Calculated properties

Q: What does r²SCAN give for tetragonal cesium ytterbium chloride (Cs₂YbCl₄) in I4/mmm, No. 139 (under biaxial strain of +0.75% in the (001) plane)?
A: The volume is 36.2 Å³ per atom.

Task: estimate the GGA-PBEsol result for tetragonal cadmium zinc telluride (Cd₂Zn₃Te₅) in I4̄m2, No. 119.
Answer: volume 30.3 Å³ per atom

Task: estimate the GGA-PBEsol result for monoclinic nickel tungsten boride (Ni₃WB₄) in Cm, No. 8.
Answer: computed band gap 0.00 eV

Task: estimate the r2SCAN+D3(BJ) result for MgOCl in C2/m.
Answer: energy of formation -1.96 eV per atom

Q: What does GGA-PBEsol give for rhombohedral Li1 N1 Te1 Th1 in R3̄m, No. 166?
A: The elastic constant C13 is 39.03 GPa, the elastic constant C33 is 117.8 GPa, the elastic constant C44 is 43.25 GPa, the Poisson's ratio (Hill average) is 0.265, the longitudinal speed of sound in a polycrystal is 4.059 km/s and the transverse speed of sound in a polycrystal is 2.294 km/s.

Task: estimate the r²SCAN result for monoclinic Ge1 O4 Ti1 in P2₁/c, No. 14.
Answer: mean distance from the Ti site to its 6 nearest neighbours 1.955 Å

Task: estimate the GGA-PBEsol result for tetragonal Li₂HfZn₂In intermetallic in I4/mmm, No. 139.
Answer: volume 16.3 Å³ per atom

Task: estimate the GGA-PBEsol result for tetragonal Ag1 Ca1 O4 Sb1 in I4̄, No. 82.
Answer: lowest optical phonon at the zone centre (negative if imaginary) 37.89 cm⁻¹